Formula, Symmetry, Case, Functional, Remark, Result
anatase-phase TiO₂ in which 4 Al and 4 Sb replace Ti atoms in a cell of 8 formula units, -, "lowest-energy arrangement identified, zero stress, space group P2/c, ideal anatase cell setting with a ≤ b", r2SCAN+rVV10, not checked against measurements, unit-cell dimension a 3.794 Å; cell parameter along the b axis 3.794 Å; unit cell parameter c 9.428 Å; formula-unit volume 33.93 Å³; maximum lattice angle deviation from 90° 0.3 deg
diamond cubic Si, Fd-3m, "Cu on Si's site, charge -2, spin 1/2, about Cs symmetry, nucleus: Si with 1 Cu at 2.31 Å and 3 Si at 2.34 to 2.37 Å, with the most spin", HSE, the isotropic part lacks core polarization, isotropic hyperfine constant a(²⁹Si) -245 MHz; b(²⁹Si) (A∥ = a + 2b) -27.9 MHz
Si at the Ir Σ3 (112)[11̄0] symmetric tilt GB (fcc), -, 1 solute atom per 0.72 nm², GGA-PBEsol, only its sign in r2SCAN was checked against measurements, "solute-induced change in the work of separation per solute atom in the Rice-Wang model, lowest-energy site on either fracture surface (negative = embrittling) -1.28 eV"
gas-phase dissociative ionization e⁻ + SiMe2(CF3) → SiMe(CF3)⁺ + CH3 + 2 e⁻, -, -, r2SCAN-D4//ωB97X-D3(BJ), not checked against measurements, thermodynamic threshold (T = 0 K) 11.41 eV
"amorphous mixed oxide of indium, gallium and zinc in the atomic proportions 3:1:2", -, "O atom (bonded to 1 Ga and 3 Zn; 2.95 Å from the defect) at interstitial H (charge +1; as a hydroxyl; nearest metals Zn at 2.4 Å, In at 2.5 Å, In at 2.7 Å, Ga at 3.0 Å and In at 3.0 Å)", LAK on r2SCAN geometries, such values missed their lab check; a learned potential made the glass, ¹⁷O QCC (C_Q) -0.58 MHz
a-InGaZnO₄ obtained at a quenching rate of 270 K ps⁻¹, -, "In atom (bonded to 5 O and 1 H; to 6 O without the defect; 2.31 Å from the defect) at an O vacancy holding two H (charge 0; as two H on metals; the missing O was bonded to 2 In, 1 Ga and 1 Zn; nearest metals Ga at 1.8 Å, In at 2.2 Å, In at 2.3 Å, Zn at 2.3 Å and In at 3.6 Å)", LAK on r2SCAN geometries, "such values missed their lab check, which had only other elements; a learned potential made the glass", nuclear quadrupole interaction constant C_Q(¹¹⁵In) 222 MHz
TiN(001)/a-HfO₂/TiN(001) stack with 5.2 extra O atoms per nm², -, Hf atom (bonded to 6 O at 2.06 to 2.33 Å and 1 N at 2.44 Å; 3.4 Å from the defect's centre; 3.4 Å into the amorphous HfO2 from the electrode's outer plane) at C on O's site (in the electrode's outer plane) in a stack, PBEsol ΔSCF on r2SCAN geometries, "atoms' shifts narrowly missed their lab check; one small model of the interface; the stack has a lower, rebuilt form; includes a wider rearrangement of the stack; atoms move off their sites; the shift's zero is unsure by a few tenths of an eV; the frozen core made Hf's shifts 21% too large in test molecules", Hf 4f core-level shift relative to the mean binding energy 3 to 5.5 Å from the metal in defect-free amorphous HfO₂ 0.49 eV; initial-state term of ΔE_B(Hf 4f) relative to the mean E_B at 3–5.5 Å from the metal in defect-free amorphous HfO₂ 0.75 eV; final-state binding-energy shift ΔE_final of Hf 4f w.r.t. the site average in pristine a-HfO₂ at a distance of 3 to 5.5 Å from the metal -0.26 eV
non-crystalline HfO₂ on top of a single MoS₂ monolayer, -, O atom (bonded to 1 O at 1.46 Å and 3 Hf at 2.21 to 2.38 Å; 1.5 Å from the defect's centre; 2.7 Å into the amorphous HfO2 from the interface) at an O dangling bond (backed by two Hf) (charge +1; 1.8 Å into the amorphous HfO2 from the interface) in a stack, r2SCAN ΔSCF on HSE06+D3(BJ) geometries, atoms' shifts narrowly missed their lab check; one small model of the interface, oxygen 1s binding energy minus its average over the interior of the amorphous HfO₂ lacking the defect 2.59 eV
amorphous Al2O3 with 7.2 OH per nm², -, "reaction O-H* + MoCl5 → O-MoCl4* + HCl at a full inhibitor layer of butylsilane (bound by SiH3(nBu) + H* → SiC4H11* + H2; 2.7 per nm²), 1.11 nm² cell", HSE06-D3(BJ)//r2SCAN+rVV10, not checked against measurements; an unconfirmed saddle; one patch of a glass that a learned potential made; the slab has a lower form, "E_TS − E(separated reactants) 0.02 eV; transition-state energy relative to the adsorbed state 1.29 eV; increase in TS energy caused by the inhibitor, relative to the uninhibited surface, each at its best site 1.47 eV"
"SiOCH, modeled as methylated amorphous SiO₂ with 2.8 Si-CH₃ and 1.4 OH per nm²", -, "reaction O-H* + RuCp2 → O-Ru(C5H5)* + CpH (RuCp2 = bis(cyclopentadienyl)ruthenium), lateral cell area 1.45 nm², under 10 Pa of gas", transition-state theory on optB88-vdW//r2SCAN+rVV10, r2SCAN+rVV10 missed its lab check on sticking probabilities; a lower path may exist; one patch of a glass that a learned potential made; the slab may have a lower form, "log10 of net reaction events per site per second at 150 °C, disregarding competing reactions -14.8; log10 of net reaction events per site per second at 250 °C, disregarding competing reactions -11.1; log10 of net reaction events per site per second at 350 °C, disregarding competing reactions -8.8; log10 of net reaction events per site per second at 450 °C, disregarding competing reactions -7.4"
a Si dangling bond (backed by three O) near the interface of SiO2 on Si0.75Ge0.25(001) strained to Si, -, "3.6 Å into the amorphous SiO2 from interface 2, total charge 0, reaction: Si-H + HF → Si-F + H2", HSE06 + transition-state theory with a kT/h prefactor, one path at one site in one model; not checked against measurements, "common logarithm of the forward rate coefficient in s⁻¹, with zero-point correction, at 125 °C -7.3; common logarithm of the forward rate coefficient in s⁻¹, with zero-point correction, at 400 °C 1.2"
Mo, "Im3̄m, cubic", "relaxed [111] tensile loading at a fixed hydrostatic pressure of 8 GPa, with the pressurized crystal as the stress and strain reference", RPBE, not checked against measurements, tensile σ_ideal (first true-stress peak) 32.4 GPa; nominal tensile strain at the stress maximum 22.5 %
Pt grown pseudomorphically on Rh(110), -, -, r2SCAN+rVV10, this method missed its lab check on wetting; the slab's magnetism may be an artefact, "ΔE_f (ML 1) per atom vs. unstrained bulk metal, negative for wetting -0.29 eV; layer 2 addition energy per atom, relative to the equilibrium bulk metal -0.06 eV; layer 3 addition energy per atom, relative to the equilibrium bulk metal 0.06 eV; change in surface free energy from the first ML at 0 K, with the metal chemical potential set to the bulk metal -0.46 J/m^2; binding energy per atom of the first monolayer relative to free atoms (positive = bound) 6.40 eV; overlayer-to-subsurface energy difference per atom, E_sub − E_surf, for the first ML capped by one substrate layer 0.18 eV"
gaseous Ta(tBu)F4, -, name: (tert-butyl)tetrafluorotantalum, r2SCAN-D4//ωB97X-D3(BJ), not checked against measurements, ionization energy without geometry relaxation 9.83 eV; AIE 8.43 eV; VEA 0.35 eV; AEA 0.88 eV; first VDE of the corresponding monoanion 1.77 eV
"NH₃ on amorphous Si₂N₂O with NH₂, OH and NH surface densities of 1.7, 3.4 and 3.4 nm⁻²", -, 0.85 intact molecules per nm², rev-vdW-DF2//r2SCAN+rVV10, "not checked against measurements; one small patch, and a learned potential made the glass; the surface is metastable, as it has a lower form", E_ads (negative for stable adsorption) -0.73 eV
"amorphous mixed oxide of indium, gallium and zinc in the atomic proportions 1:3:2", -, "O atom (bonded to 3 Ga; 2.90 Å from the defect) at interstitial H (charge -1; as H on metal; nearest metals Zn at 1.7 Å, Zn at 1.7 Å, Ga at 2.8 Å, Ga at 3.0 Å and Ga at 3.4 Å)", LAK on r2SCAN geometries, such values missed their lab check; a learned potential made the glass; usually not the lowest form at this charge, ¹⁷O QCC (C_Q) 5.18 MHz
gaseous W(PF3)2, -, name: bis(trifluorophosphine)tungsten, ωB97M-V//ωB97X-D3(BJ), -, spin multiplicity of the ground state 3
(100)-oriented Si₀.₅Ge₀.₅ in the 2×1 dimer reconstruction with one chemisorbed H at every dimer atom, -, "C atom (in C5H9O2; bonded to 3 H and C; one of 2 alike) of reacted acetylacetone (enol) (turned into C5H9O2 (with H from the slab, on Si)), surface coverage 0.82 nm⁻²", r2SCAN ΔSCF on r2SCAN+rVV10 geometries, not checked against measurements; one random arrangement of the alloy; other products may be lower, "ΔBE(C 1s) vs. C bonded to 3 H and C in Hacac(g) (heavy neighbor at 1.49 Å) -1.98 eV; initial-state part of the C 1s shift (relative to C bonded to 3 H and C in gaseous Hacac, 1.49 Å from its heavy neighbour) -0.42 eV; final-state (screening) part of the C 1s shift (relative to C bonded to 3 H and C in gaseous Hacac, 1.49 Å from its heavy neighbour) -1.56 eV"
IrSi, Pnma, "free-standing 0.55 nm thick (100) film, 6 atomic layers, both faces Si-terminated and cut 1.00 Å above the next Ir layer, 300 K, current along [001]", r²SCAN, not checked against measurements, width-normalized ballistic conductance 3.18 G₀/nm; specific ballistic conductance G_b/A 0.444 ×10¹⁵ S/m²; area-normalized ballistic conductance relative to bulk 1.40; conductivity relative to bulk at the same constant relaxation time 1.58
Ti₃SiC₂ MAX phase, -, r²SCAN geometry, r2SCAN + Boltzmann transport with a constant relaxation time, this method missed its lab check on Hall coefficients for a constant mean free path, weak-field ordinary Hall coefficient at 295 K with the magnetic field along the a axis -7.09 ×10⁻¹⁰ m³/C; low-field ordinary Hall coefficient R_H at 295 K for B ∥ c 0.436 ×10⁻¹⁰ m³/C; orientationally averaged weak-field ordinary Hall coefficient at 295 K -4.58 ×10⁻¹⁰ m³/C
beta-Si₃N₄, "P6₃/m, hexagonal", "Hfᵢ migration, path: the lowest for long-range travel along one line, charge +2", GGA-PBEsol, the supercell may bias an open shell's anisotropy; not checked against measurements, "lowest principal value of the elastic dipole difference, saddle point minus orientation-averaged ground state (positive = expansive) -6.5 eV; intermediate principal value of the saddle-point elastic dipole tensor relative to the orientation-averaged ground state (positive = expansive) -3.3 eV; max. principal value of the migration dipole tensor, transition state minus orientational average of the ground state (> 0 for expansion) 5.9 eV"
isolated neutral Ti–Bi atom pair, -, for the lowest-energy unrestricted determinant found, scalar-relativistic ωB97M-V, unlike r2SCAN's, number of unpaired electrons (n_α − n_β) at r = 1.2 Å 1; number of unpaired electrons (n_α − n_β) at r = 2 Å 1
Sn on In's site with added H near the interface of amorphous Al2O3 on bixbyite In2O3(001), -, 6.6 Å into the bixbyite In2O3 from interface 1, r²SCAN, one site in one model; shallow levels aren't counted, stable charge state across the band gap of bixbyite In₂O₃ 2 e
"NH₂ on the wurtzite ZnO(101̄0) facet, hydroxylated with 3.0 terminal and 3.0 bridging OH per nm² and carrying 3.0 H₂O per nm²", -, 0.75 intact molecules per nm², r2SCAN+rVV10, -, shortest adsorbate–surface N–Zn distance 2.25 Å; largest change in d(N–H) from the free to the adsorbed molecule -0.005 Å